DFT results

compound	case	method	remark	result
a-SiCN:H (39 at.% H, Si36N22C28H54)	reaction Si-CH3 + HF → Si-F + CH4 of one molecule with one Si-CH3 bond, one site picked for a low-lying TS, d(Si–C) = 1.87 Å, attacked Si bound to 2 N + 2 C, leaving C to 3 H + 1 Si, ∠Si–C–X = 110°, 111°, 113°	transition-state theory on r²SCAN+rVV10	not checked against measurements; the glass is a bond-switching model; other bonds change too; no tunnelling or back reaction	log10(A/s⁻¹) at 25 °C (ZPE term included in A) 12.9; intrinsic rate constant at 400 °C with the molecule in place at the bond (log10 of the value in s⁻¹) -0.9; lg r at 400 °C (reaction frequency r per bond in s⁻¹, gas uptake equilibrated at 1 bar) -2.5; log10(A/s⁻¹) at 400 °C (ZPE term included in A) 12.4; intrinsic rate constant at 900 °C with the molecule in place at the bond (log10 of the value in s⁻¹) 4.6; lg r at 900 °C (reaction frequency r per bond in s⁻¹, gas uptake equilibrated at 1 bar) 0.8
carbon-doped oxide (SiCOH) with two CH3 for every three Si (amorphous Si27C18O45H54 model)	reaction Si-O + CH3OH → Si-OCH3 + H-O of one molecule with one Si-O bond, for one representative 1.62 Å Si–O bond, attacked Si coordinated by 4 O, leaving O by 2 Si, Si–O–Si angle 145°	transition-state theory on r²SCAN+rVV10	not checked against measurements; the glass is a bond-switching model; no tunnelling or back reaction	log10(A/s⁻¹) at 900 °C (ZPE term included in A) 11.8
borophosphosilicate glass with three B and two P to 14 Si (modelled as Si28B6P4O75)	reaction P-O + H2O → P-OH + H-O of one molecule with one P-O bond, at one 1.56 Å bond picked as typical, with the attacked P bonded to 4 O, and the leaving O to 1 P and 1 Si at an angle of 147° to the bond	transition-state theory on r²SCAN+rVV10	not checked against measurements; the glass is a bond-switching model; other bonds change too; the highest of 2 saddles; the H passes by way of another atom; includes the molecule's move from another atom, where it may react more easily; a higher saddle may lie on the way; no tunnelling or back reaction	log10(A/s⁻¹) at 25 °C (ZPE term included in A) 14.8; intrinsic rate constant at 400 °C with the molecule in place at the bond (log10 of the value in s⁻¹) 0.9; log10(A/s⁻¹) at 400 °C (ZPE term included in A) 14.1; intrinsic rate constant at 900 °C with the molecule in place at the bond (log10 of the value in s⁻¹) 6.3; log10(A/s⁻¹) at 900 °C (ZPE term included in A) 13.9
a-SiC:H (42 at.% H, Si40C44H60)	reaction Si-Si + H2O → Si-OH + H-Si of one molecule with one Si-Si bond, for one 2.31 Å bond taken as typical, with Si (coordinated to 2 C and 2 Si, at 103°, 113° and 114° to the bond) displaced from the attacked Si (coordinated to 1 H, 2 C and 1 Si)	transition-state theory on r²SCAN+rVV10	not checked against measurements; the glass is a bond-switching model; other bonds change too; no tunnelling or back reaction	log10(A/s⁻¹) at 900 °C (ZPE term included in A) 12.4
phosphorus-doped oxide (PSG) with 1 P per 8 Si (Si32P4O74 cell)	reaction Si-O + H2 → Si-H + H-O of one molecule with one Si-O bond, for one representative 1.63 Å Si–O bond, attacked Si coordinated by 4 O, leaving O by 2 Si, Si–O–Si angle 130°	transition-state theory on r²SCAN+rVV10	not checked against measurements; the glass is a bond-switching model; no tunnelling or back reaction	log10(A/s⁻¹) at 900 °C (ZPE term included in A) 9.0